First-principles data

Calculations on FrInSe2 (R-3m) with PBEsol yield an elastic constant C13 of 24.40 GPa, an elastic constant C33 of 74.07 GPa, an elastic constant C44 of 18.87 GPa, a Poisson's ratio νH in the Hill approximation of 0.303, a longitudinal acoustic velocity (polycrystalline average) of 3.016 km s⁻¹ and an aggregate shear-wave velocity VS of 1.603 km s⁻¹.
With HSE06, we obtain for TaPd (P4/mmm, no. 123) an elastic constant C13 of 151.6 GPa, an elastic constant C33 of 363.4 GPa, an elastic constant C44 of 120.5 GPa, a Poisson's ratio νH in the Hill approximation of 0.347, a longitudinal acoustic velocity (polycrystalline average) of 4.655 km s⁻¹ and an aggregate shear-wave velocity VS of 2.252 km s⁻¹.
Calculations on Cd₃ZnTe₄ (R3m, no. 160) with PBEsol yield an elastic constant C13 of 28.92 GPa, an elastic constant C33 of 74.66 GPa, an elastic constant C44 of 13.67 GPa, a Poisson's ratio νH in the Hill approximation of 0.337, a longitudinal acoustic velocity (polycrystalline average) of 3.308 km s⁻¹ and an aggregate shear-wave velocity VS of 1.639 km s⁻¹.
Calculations on MgZnSe₂ (R3m, no. 160) with PBEsol yield an elastic constant C13 of 35.95 GPa, an elastic constant C33 of 97.29 GPa, an elastic constant C44 of 16.04 GPa, a Poisson's ratio νH in the Hill approximation of 0.338, a longitudinal acoustic velocity (polycrystalline average) of 4.397 km s⁻¹ and an aggregate shear-wave velocity VS of 2.174 km s⁻¹.
With PBEsol, we obtain for Y₂ZnTiO₆ (R3̄, no. 148) an elastic constant C13 of 58.48 GPa, an elastic constant C33 of 154.8 GPa, an elastic constant C44 of 44.79 GPa, a Poisson's ratio νH in the Hill approximation of 0.323, a longitudinal acoustic velocity (polycrystalline average) of 5.921 km s⁻¹ and an aggregate shear-wave velocity VS of 3.026 km s⁻¹.
Calculations on BaEu₄Cd (P4/mmm, no. 123) with HSE06 (remark: doubtful: it relaxed to a cell whose proportions differ from the given one's by over 8%) yield an elastic constant C13 of 7.97 GPa, an elastic constant C33 of 22.90 GPa, an elastic constant C44 of 11.43 GPa, a largest on-site spin moment of 7.380 μB, a Poisson's ratio νH in the Hill approximation of 0.242 and a longitudinal acoustic velocity (polycrystalline average) of 2.196 km s⁻¹.
Calculations on LaAgSeS (P3m1, no. 156) with HSEsol yield an elastic constant C13 of 38.69 GPa, an elastic constant C33 of 85.69 GPa, an elastic constant C44 of 6.06 GPa and a Poisson's ratio νH in the Hill approximation of 0.377.
With PBEsol, we obtain for Cd2SnSiN4 (I-4) an elastic constant C13 of 131.6 GPa, an elastic constant C33 of 188.8 GPa, an elastic constant C44 of 93.73 GPa, a Poisson's ratio νH in the Hill approximation of 0.316, a longitudinal acoustic velocity (polycrystalline average) of 6.063 km s⁻¹ and an aggregate shear-wave velocity VS of 3.146 km s⁻¹.
Calculations on Ca2PdH4 (I4/mmm) with PBEsol yield an elastic constant C13 of 28.68 GPa, an elastic constant C33 of 102.1 GPa, an elastic constant C44 of 26.03 GPa, a Poisson's ratio νH in the Hill approximation of 0.245, a longitudinal acoustic velocity (polycrystalline average) of 5.002 km s⁻¹ and an aggregate shear-wave velocity VS of 2.908 km s⁻¹.
With PBEsol, we obtain for RbAuH2 (R-3m) an elastic constant C13 of 8.50 GPa, an elastic constant C33 of 13.72 GPa, an elastic constant C44 of 2.48 GPa, a Poisson's ratio νH in the Hill approximation of 0.380, a longitudinal acoustic velocity (polycrystalline average) of 1.714 km s⁻¹ and an aggregate shear-wave velocity VS of 0.755 km s⁻¹.
Calculations on NaCdP (P6₃/mmc, no. 194) with GAM yield an elastic constant C13 of 8.07 GPa, an elastic constant C33 of 23.43 GPa, an elastic constant C44 of 9.85 GPa, a Poisson's ratio νH in the Hill approximation of 0.271, a longitudinal acoustic velocity (polycrystalline average) of 3.641 km s⁻¹ and an aggregate shear-wave velocity VS of 2.040 km s⁻¹.
With PBEsol+D3, we obtain for Na₂SbO₃F (I4mm, no. 107) an elastic constant C13 of 51.98 GPa, an elastic constant C33 of 113.8 GPa, an elastic constant C44 of 20.86 GPa, a Poisson's ratio νH in the Hill approximation of 0.322, a longitudinal acoustic velocity (polycrystalline average) of 5.593 km s⁻¹ and an aggregate shear-wave velocity VS of 2.863 km s⁻¹.
With PBEsol, we obtain for CaYPt₂ (P4/mmm, no. 123) an elastic constant C13 of 64.62 GPa, an elastic constant C33 of 129.5 GPa, an elastic constant C44 of 39.36 GPa, a polarization-averaged intraband plasma energy of 6.057 eV, a free-carrier plasma energy in the ab plane of 6.017 eV and a Drude plasma energy ħω_p along the c axis of 6.136 eV.
With PBEsol, we obtain for CaY₂Cu (P4/mmm, no. 123) an elastic constant C13 of 27.57 GPa, an elastic constant C33 of 59.37 GPa, an elastic constant C44 of 20.33 GPa, a polarization-averaged intraband plasma energy of 2.695 eV, a free-carrier plasma energy in the ab plane of 2.726 eV and a Drude plasma energy ħω_p along the c axis of 2.631 eV.
Calculations on YCr₂Ga₂C (P4/mmm, no. 123) with HSE06 yield an elastic constant C13 of 52.46 GPa, an elastic constant C33 of 192.5 GPa, an elastic constant C44 of 83.55 GPa, a largest on-site spin moment of 2.196 μB, a Poisson's ratio νH in the Hill approximation of 0.191 and a longitudinal acoustic velocity (polycrystalline average) of 6.317 km s⁻¹.
With PBEsol, we obtain for LaSb₂O₄Cl (P4/mmm, no. 123) an elastic constant C13 of 35.06 GPa, an elastic constant C33 of 100.8 GPa, an elastic constant C44 of 13.68 GPa, a Poisson's ratio νH in the Hill approximation of 0.314, a longitudinal acoustic velocity (polycrystalline average) of 4.475 km s⁻¹ and an aggregate shear-wave velocity VS of 2.331 km s⁻¹.
Calculations on KMg₄PAs₂ (P4/mmm, no. 123) with optPBE-vdW yield an elastic constant C13 of 8.84 GPa, an elastic constant C33 of 45.55 GPa, an elastic constant C44 of 2.39 GPa and a Poisson's ratio νH in the Hill approximation of 0.317.
Calculations on Mg2SeTe (R-3m) with PBEsol yield an elastic constant C13 of 32.96 GPa, an elastic constant C33 of 104.3 GPa, an elastic constant C44 of 39.05 GPa, a Poisson's ratio νH in the Hill approximation of 0.228, a longitudinal acoustic velocity (polycrystalline average) of 4.811 km s⁻¹ and an aggregate shear-wave velocity VS of 2.854 km s⁻¹.
Calculations on CdTi₂C (R3m, no. 160) with PBEsol yield an elastic constant C13 of 55.63 GPa, an elastic constant C33 of 218.0 GPa, an elastic constant C44 of 24.36 GPa, a Poisson's ratio νH in the Hill approximation of 0.323, a longitudinal acoustic velocity (polycrystalline average) of 5.537 km s⁻¹ and an aggregate shear-wave velocity VS of 2.834 km s⁻¹.
With PBEsol, we obtain for GaSiO3 (P-31m) an elastic constant C13 of 77.03 GPa, an elastic constant C33 of 216.2 GPa, an elastic constant C44 of 51.27 GPa, a Poisson's ratio νH in the Hill approximation of 0.286, a longitudinal acoustic velocity (polycrystalline average) of 7.634 km s⁻¹ and an aggregate shear-wave velocity VS of 4.178 km s⁻¹.
Calculations on ThOHCl (R3̄m, no. 166) with vdW-DF2 yield an elastic constant C13 of 13.44 GPa, an elastic constant C33 of 41.30 GPa, an elastic constant C44 of 9.97 GPa and a Poisson's ratio νH in the Hill approximation of 0.255.
Calculations on NaLaTe₂ (P3̄m1, no. 164) with PBEsol yield an elastic constant C13 of 13.08 GPa, an elastic constant C33 of 45.86 GPa, an elastic constant C44 of 13.24 GPa, a Poisson's ratio νH in the Hill approximation of 0.266, a longitudinal acoustic velocity (polycrystalline average) of 3.064 km s⁻¹ and an aggregate shear-wave velocity VS of 1.730 km s⁻¹.
With PBEsol, we obtain for ScLiSe₂ (P3̄m1, no. 164) an elastic constant C13 of 17.12 GPa, an elastic constant C33 of 86.82 GPa, an elastic constant C44 of 27.89 GPa, a Poisson's ratio νH in the Hill approximation of 0.215, a longitudinal acoustic velocity (polycrystalline average) of 4.649 km s⁻¹ and an aggregate shear-wave velocity VS of 2.801 km s⁻¹.
Calculations on Ti2NiAg (P4mm) with PBEsol yield an elastic constant C13 of 124.2 GPa, an elastic constant C33 of 167.0 GPa, an elastic constant C44 of 92.52 GPa, a Poisson's ratio νH in the Hill approximation of 0.320, a longitudinal acoustic velocity (polycrystalline average) of 5.481 km s⁻¹ and an aggregate shear-wave velocity VS of 2.818 km s⁻¹.